orthorhombic W5Ag in Cmmm; EAM (force field); incompressibility: 255 GPa